Computed values

HSE06 run on Ti3MoCu2 (P4/mmm) finished: average volume per atom = 14.9 Å^3/atom